First-principles data

With ωB97M-V//ωB97X-D3(BJ), we obtain for gas-phase AlCl(OSiH3) fragmenting into Al(OSiH3) and atomic chlorine (remark: not checked against measurements) a BDE(0 K) of 2.80 eV. With r²SCAN on r²SCAN+rVV10 geometries, we obtain for a Hf atom (in C9H17HfN2; bonded to 2 N and 5 C, and to 3 O of the surface) of the adsorbed product of the step HfCp(NMe2)3 → Hf(C5H5)(NMe2)2* + NMe2* on bare monoclinic HfO2(-111) (coverage 0.76 per nm²) (remark: the product may have lower forms) an initial-state Bader charge of Hf (no core hole) of 2.41 e, a Bader charge on core-ionised Hf, counting the hole's positive charge of 2.39 e and an increase in the adsorbate's Bader electron population with the core hole (an overestimate of the charge transfer) of 0.38. Calculations on the reaction MoCl5 → MoCl4* + Cl* at a full inhibitor layer of 3-hexyne (bound by hexyne → C6H9* + ½ H2; 3.2 per nm²), less one molecule per cell, on pristine Ru(0001) (supercell area 1.57 nm², p_gas = 10 Pa) with transition-state theory on rev-vdW-DF2//r²SCAN+rVV10 (remark: not checked against measurements; an unconfirmed saddle; its electronic state is in doubt; with estimated vibrations) yield a kB T² d ln k/dT for the reaction from the adsorbed state at 400 °C of 0.55 eV, a decadic logarithm of the rate coefficient in s⁻¹ for reaction out of the adsorbed state at 400 °C of 9.1 and a base-10 logarithm of the reverse rate coefficient in s⁻¹ at 400 °C of 0.1. With RPA+rSE@PBEsol//r²SCAN+rVV10, we obtain for HCl adsorbate on non-crystalline Al2O3 with an areal density of 7.2 OH groups per nm² (not dissociated, surface concentration 0.90E14 cm-2) (remark: not checked against measurements; one small patch, and a learned potential made the glass; the surface is metastable, as it has a lower form; at best metastable, as a reacted form is lower in r2SCAN+rVV10) an adsorption energy, defined as E(adsorbate/surface) − E(surface) − E(free adsorbate) of -0.45 eV. With r²SCAN, we obtain for zinc blende Al0.67Sc0.33N with Mg on 8.33% of the cation sites and Hf on 8.33% of the cation sites (stress-free, one quasi-random Al24Sc16Hf4Mg4N48 cell) (remark: not checked against measurements) a unit-cell parameter a of 4.614 Å. Calculations on substitutional aluminum on the zirconium site paired with hydrogen in an interstitial position in monoclinic zirconia (space group P21/c) (charge 0, atom: O with 3 Zr at 2.06 to 2.13 Å, 2.9 Å from the defect) with PBEsol ΔSCF on r²SCAN geometries (remark: such values missed their lab check) yield an O 1s XPS chemical shift vs. the equivalent site in the defect-free crystal of -0.54 eV and a ΔEB(O 1s) relative to the perfect-crystal O site average of -0.32 eV. Calculations on the band of the antisymmetric Si-H stretch of SiH3 bonded to Ge (2 modes per cell) at the reacting site after the step SiH4(g) → SiH3* + H* (at neighbouring atoms of two dimers in one row (bare Ge and bare Ge)) on silicon (001) (clean, 2x1 reconstruction) (computational cell 2.4 nm² in area) with PBEsol (remark: not checked against measurements; the product may have lower forms) yield an IR intensity per cell with the field normal to the surface of 3.8 km/mol. Calculations on La on W's site at the coherent twin boundary on (112) in W (space group Im-3m) with RPBE on r²SCAN geometries (remark: not checked against measurements) yield an E_seg at the site nearest the fault plane, negative for binding of -0.261 eV and a minimum segregation energy among sites near the fault, negative if attractive of -0.710 eV.